First-principles data

## aqueous conversion of [Cu(S2O3)(H2O)3] (square pyramidal, doublet, ligand bound by 1 S and 1 sulfuryl O) to [Cu(S2O3)(H2O)5] (octahedral, doublet, ligand bound by 1 S), balanced by liquid water; ligand, in any protonation state: thiosulfate
LC-ωPBE-D3(BJ)/SMD//B3LYP-D4 with no outer waters results
remark: not checked against measurements
ΔG⦵ at 25 °C: 28.0 kJ/mol

## aqueous conversion of [Sn(C2H8NO)(OH)(H2O)3]²⁺ (roughly square pyramidal, singlet, ligand bound by 1 alcohol OH, protonated at amine N and coordinated alcohol O) to [Sn(C2H8NO)(OH)(H2O)2]²⁺ (seesaw, singlet, ligand bound by 1 alcohol OH, protonated at amine N and coordinated alcohol O), balanced by liquid water; ligand, in any protonation state: ethanolamine
ωB97M-V/SMD//B3LYP-D4 with no outer waters results
remark: not checked against measurements
ΔG⦵ at 25 °C: -0.7 kJ/mol

## aqueous conversion of [Ru(HO2)(OH)3(H2O)2] (octahedral, triplet, ligand bound by 1 O, protonated at O) to [Ru(HO2)(OH)3(H2O)2] (octahedral, singlet, ligand bound by 1 O, protonated at O), ligand, in any protonation state: peroxide
LC-ωPBE-D3(BJ)/SMD//B3LYP-D4 with no outer waters results
remark: not checked against measurements
ΔG⦵ at 25 °C: 28.6 kJ/mol

## aqueous conversion of [Y(HO2)(H2O)6]²⁺ (dodecahedral, singlet, ligand bound by 1 O and 1 OH, protonated at coordinated O) to [Y(HO2)(H2O)7]²⁺ (dodecahedral, singlet, ligand bound by 1 O, protonated at O), balanced by liquid water; ligand, in any protonation state: peroxide
ωB97M-V/SMD//B3LYP-D4 with 12 explicit outer waters and a learned potential's vibrations results
remark: not checked against measurements; unsure by about 10 kJ/mol
ΔG⦵ at 25 °C: 16.0 kJ/mol

## aqueous conversion of [La(HPO4)(H2O)8]⁺ (capped square antiprismatic, singlet, ligand bound by 1 phosphoryl O, protonated at phosphoryl O) to [La(HPO4)(H2O)7]⁺ (tricapped trigonal prismatic, singlet, ligand bound by 2 phosphoryl O, protonated at phosphoryl O), balanced by liquid water; ligand, in any protonation state: phosphate
PBE0-D3(BJ)/SMD//B3LYP-D4 with no outer waters results
remark: not checked against measurements
ΔG⦵ at 25 °C: -3.1 kJ/mol

## conversion of singlet octahedral [GeF4(OH)(H2O)]⁻ to singlet trigonal bipyramidal [GeF4(OH)]⁻ in aqueous solution, balanced with H2O(l)
ωB97M-V/SMD//B3LYP-D4 with 12 explicit outer waters and a learned potential's vibrations results
remark: not checked against measurements; unsure by about 10 kJ/mol
ΔG⦵ at 25 °C: 21.0 kJ/mol

## aqueous conversion of [SiO(H2SiO4)(H3SiO4)(OH)]²⁻ (tetrahedral, singlet, ligand bound by 2 O, protonated at O ×5) to [Si(H2SiO4)(H3SiO4)(OH)3]²⁻ (trigonal bipyramidal, singlet, ligand bound by 2 O, protonated at O ×5), balanced by liquid water; ligand, in any protonation state: silicate
ωB97M-V/SMD//B3LYP-D4 with no outer waters results
remark: not checked against measurements
ΔG⦵ at 25 °C: 28.0 kJ/mol

## aqueous conversion of [Zn(C6H4N3)(H2O)5]⁺ (octahedral, singlet, ligand bound by 1 ring N) to [Zn(C6H4N3)(H2O)4]⁺ (trigonal bipyramidal, singlet, ligand bound by 1 ring N), balanced by liquid water; ligand, in any protonation state: benzotriazole
r²SCAN-D4/SMD//B3LYP-D4 with no outer waters results
remark: not checked against measurements
ΔG⦵ at 25 °C: 6.7 kJ/mol

## the aqueous conversion of [Al(C3H7NO2)(OH)(H2O)4]²⁺ (octahedral, singlet, ligand bound by 1 carboxyl O, protonated at amine N) to [Al(C3H6NO2)(H2O)4]²⁺ (octahedral, singlet, ligand bound by 1 amine N and 1 carboxyl O), balanced by liquid water; ligand, in any protonation state: L-alaninate
ωB97M-V/SMD//B3LYP-D4 with 12 explicit outer waters and a learned potential's vibrations results
remark: not checked against measurements; unsure by about 10 kJ/mol
ΔG⦵ at 25 °C: 6.0 kJ/mol

## the aqueous conversion of [SbF(OH)2(H2O)] (seesaw, singlet) to [SbF(OH)2(H2O)2] (square pyramidal, singlet), balanced by liquid water
PBE0-D3(BJ)/SMD//B3LYP-D4 with no outer waters results
remark: not checked against measurements
ΔG⦵ at 25 °C: 11.0 kJ/mol

## aqueous conversion of [Hf(SO3)(OH)2(H2O)3] (pentagonal bipyramidal, singlet, ligand bound by 2 O) to [Hf(SO3)(OH)2(H2O)2] (octahedral, singlet, ligand bound by 2 O), balanced by liquid water; ligand, in any protonation state: sulfite
LC-ωPBE-D3(BJ)/SMD//B3LYP-D4 with no outer waters results
remark: not checked against measurements
ΔG⦵ at 25 °C: -7.0 kJ/mol

## aqueous conversion of C4H7NO4 (singlet, closed by a hydrogen bond from an acidic OH to another of its oxygens, protonated at amine N and carboxyl O) to C4H7NO4 (singlet, protonated at amine N and carboxyl O), ligand, in any protonation state: L-aspartate
LC-ωPBE-D3(BJ)/SMD//B3LYP-D4 with no outer waters results
remark: not checked against measurements
ΔG⦵ at 25 °C: 8.9 kJ/mol

## aqueous conversion of [VOF(OH)2] (tetrahedral, singlet) to [VO2F(H2O)3] (octahedral, singlet), balanced with H2O(l)
LC-ωPBE-D3(BJ)/SMD//B3LYP-D4 with no outer waters results
remark: not checked against measurements
ΔG⦵ at 25 °C: 37.2 kJ/mol

## aqueous conversion of [Mn(HO2)2(H2O2)(OH)(H2O)2] (octahedral, quintet, ligand bound by 2 O and 1 OH, protonated at O ×3 and coordinated O) to [Mn(HO2)3(H2O)3] (octahedral, quintet, ligand bound by 3 O, protonated at O ×3), balanced by liquid water; ligand, in any protonation state: peroxide
ωB97M-V/SMD//B3LYP-D4 with no outer waters results
remark: not checked against measurements
ΔG⦵ at 25 °C: -4.3 kJ/mol

## aqueous conversion of [Cu(C2O4)2(H2O)]²⁻ (square pyramidal, doublet, ligand bound by 4 carboxyl O) to [Cu(C2O4)2]²⁻ (square planar, doublet, ligand bound by 4 carboxyl O), balanced by liquid water; ligand, in any protonation state: oxalate
LC-ωPBE-D3(BJ)/SMD//B3LYP-D4 with no outer waters results
remark: not checked against measurements
ΔG⦵ at 25 °C: -4.1 kJ/mol

## aqueous conversion of [La(C2H6O7P2)(H2O)6]⁺ (square antiprismatic, singlet, ligand bound by 2 phosphoryl O, protonated at alcohol O and phosphoryl O ×2) to [La(C2H6O7P2)(H2O)5]⁺ (capped octahedral, singlet, ligand bound by 2 phosphoryl O, protonated at alcohol O and phosphoryl O ×2), balanced by liquid water; ligand, in any protonation state: 1-hydroxyethane-1,1-diphosphonate
LC-ωPBE-D3(BJ)/SMD//B3LYP-D4 with no outer waters results
remark: not checked against measurements
ΔG⦵ at 25 °C: -4.2 kJ/mol

## the aqueous conversion of [YCl(OH)(H2O)6]⁺ (dodecahedral, singlet) to [YCl(OH)(H2O)4]⁺ (octahedral, singlet), balanced by liquid water
PBE0-D3(BJ)/SMD//B3LYP-D4 with no outer waters results
remark: not checked against measurements
ΔG⦵ at 25 °C: -3.7 kJ/mol

## aqueous conversion of [Hf(C2H3O2)(OH)(H2O)4]²⁺ (pentagonal bipyramidal, singlet, ligand bound by 2 carboxyl O) to [Hf(C2H3O2)(OH)(H2O)5]²⁺ (pentagonal bipyramidal, singlet, ligand bound by 1 carboxyl O), balanced by liquid water; ligand, in any protonation state: acetate
ωB97M-V/SMD//B3LYP-D4 with no outer waters results
remark: not checked against measurements
ΔG⦵ at 25 °C: 17.3 kJ/mol

## aqueous conversion of [Hg(NH3)(H2O)5]²⁺ (distorted octahedral, singlet) to [Hg(NH3)(H2O)]²⁺ (linear, singlet), balanced with H2O(l)
LC-ωPBE-D3(BJ)/SMD//B3LYP-D4 with no outer waters results
remark: not checked against measurements
ΔG⦵ at 25 °C: -2.4 kJ/mol

## aqueous conversion of [Si(C7H4O3)(OH)3]⁻ (trigonal bipyramidal, singlet, ligand bound by 1 carboxyl O and 1 phenolic O) to [SiO(C7H4O3)(OH)]⁻ (tetrahedral, singlet, ligand bound by 1 carboxyl O and 1 phenolic O), balanced by liquid water; ligand, in any protonation state: salicylate
ωB97M-V/SMD//B3LYP-D4 with no outer waters results
remark: not checked against measurements
ΔG⦵ at 25 °C: 25.2 kJ/mol

## aqueous conversion of [In(C3H7NO2)(OH)(H2O)4]²⁺ (octahedral, singlet, ligand bound by 1 carboxyl O, protonated at amine N) to [In(C3H7NO2)(OH)(H2O)3]²⁺ (octahedral, singlet, ligand bound by 2 carboxyl O, protonated at amine N), balanced by liquid water; ligand, in any protonation state: β-alaninate
PBE0-D3(BJ)/SMD//B3LYP-D4 with no outer waters results
remark: not checked against measurements
ΔG⦵ at 25 °C: 5.3 kJ/mol

## the aqueous conversion of [In(HS)(H2O)5]²⁺ (distorted octahedral, singlet) to [In(HS)(H2O)4]²⁺ (trigonal bipyramidal, singlet), balanced by liquid water; ligand, in any protonation state: sulfide
ωB97M-V/SMD//B3LYP-D4 with no outer waters results
remark: not checked against measurements
ΔG⦵ at 25 °C: 21.3 kJ/mol

## aqueous conversion of [Co(C6H4O2)2]²⁻ (tetrahedral, quartet, ligand bound by 4 phenolic O) to [Co(C6H4O2)2(H2O)]²⁻ (trigonal bipyramidal, quartet, ligand bound by 4 phenolic O), balanced by liquid water; ligand, in any protonation state: catecholate
ωB97M-V/SMD//B3LYP-D4 with 12 explicit outer waters and a learned potential's vibrations results
remark: not checked against measurements; unsure by about 10 kJ/mol
ΔG⦵ at 25 °C: 13.0 kJ/mol

## aqueous conversion of [Ga(C2H8N2)2(H2O)2]³⁺ (octahedral, singlet, ligand bound by 4 amine N) to [Ga(C2H8N2)(C2H9N2)(OH)(H2O)]³⁺ (trigonal bipyramidal, singlet, ligand bound by 3 amine N, protonated at amine N), balanced by liquid water; ligand, in any protonation state: ethylenediamine
PBE0-D3(BJ)/SMD//B3LYP-D4 with no outer waters results
remark: not checked against measurements
ΔG⦵ at 25 °C: 16.4 kJ/mol